First-principles data

formula & symmetry & case & theory & net Bader charge on S in the ground state [e] & Δq$_{Bader}$(S) relative to the pristine bulk [e] \\
\hline
zinc-blende ZnS & F-43m & S on Zn's site, charge +2, atom: S with 2 S at 1.99 to 2.13 Å, part of the defect & r2SCAN & -0.05 & 0.89 \\